FeB-type ThSi by isotropic Eliashberg theory in PBEsol → superconducting transition temperature from isotropic Eliashberg theory 0.3 K
Al2IrRh (Fm-3m, No. 225) by isotropic Eliashberg theory in PBEsol → superconducting transition temperature from isotropic Eliashberg theory 0.0 K
IrO2 (P42/mnm) by isotropic Eliashberg theory in PBEsol → superconducting transition temperature from isotropic Eliashberg theory 0.0 K
CoThP (I4_1md, No. 109) by isotropic Eliashberg theory in PBEsol → superconducting transition temperature from isotropic Eliashberg theory 0.5 K